{"formula": "TiIr2In", "sg": "P4/mmm", "xc": "r2SCAN", "D(E) averaged from about 0.2 eV below to about 0.2 eV above EF [states/eV per atom]": 0.365, "Fermi velocity averaged over the Fermi surface [10⁵ m/s]": 6.356}
{"formula": "MoTiGe4", "case": "slab cut parallel to the (110) plane, ~8 Å thick, indexed on the ordered crystal's axes", "xc": "vdW-DF3-opt1", "D(E) averaged from about 0.2 eV below to about 0.2 eV above EF [states/eV per atom]": 0.592}
{"formula": "(100)-oriented tetragonal Cu3Pd surface", "sg": "I4/mmm, #139", "case": "7.4 Å slab", "xc": "r2SCAN", "D(E) averaged from about 0.2 eV below to about 0.2 eV above EF [states/eV per atom]": 0.327}
{"formula": "Cu8Sb", "sg": "I4/mmm", "xc": "PBEsol", "D(E) averaged from about 0.2 eV below to about 0.2 eV above EF [states/eV per atom]": 0.342, "Hill-averaged shear modulus GH [GPa]": 42.04, "modulus of elasticity (Hill average) [GPa]": 115.2, "C11 [GPa]": 220.1, "C12 [GPa]": 89.68, "C13 [GPa]": 130.1}